When substitutional Ge on the Sb site (Ge_{Sb}) in ordered AlSb0.75As0.25 (P-43m, no. 215) (alloy with an ordered atomic arrangement) is calculated with DD-RSH-CAM, the distance from the Ge atom to its nearest neighbour, Al (charge 0) is 2.49 Å and the displacement of the Ge atom from the lattice site (charge 0) is 0.04 Å.